With DFT-PBEsol, we obtain for Ta<sub>3</sub>VPt<sub>4</sub> (No. 139) a longitudinal speed of sound in a polycrystal of 4.938 km/s, a transverse speed of sound in a polycrystal of 2.714 km/s and an elastic Debye temperature of 362.1 K.

Calculations on Mg<sub>3</sub>Ir<sub>2</sub>RhGa<sub>3</sub> (No. 189) with DFT-r2SCAN yield a volume of 15.5 Å³ per atom.

Calculations on ScNbMoGa (No. 35) with DFT (LDA) yield a density of states within about 0.4 eV of the Fermi level of 0.716 states/eV per atom.

With DFT-PBEsol, we obtain for Rb2PdO2 (Immm) a volume of 17.5 Å³ per atom.